{"formula": "hexagonal Au₄CsSn₅", "sg": "P6̄m2", "xc": "PBE", "calculated energy gap [eV]": 0.00}
{"formula": "clinobarylite (BaBe₂O₇Si₂)", "case": "(010) face", "xc": "r²SCAN", "specific surface energy [J m-2]": 0.89}
{"formula": "tetragonal ILa₃O₄", "sg": "P4/mmm", "xc": "HSE06", "calculated smallest direct band-gap energy Eg,dir [eV]": 3.97}
{"formula": "Ba2SrPd2", "sg": "R-3m", "xc": "r²SCAN", "calculated density [g/cm^3]": 4.82, "cohesive energy [eV per atom]": 3.27, "N(EF) [per eV per atom]": 0.394}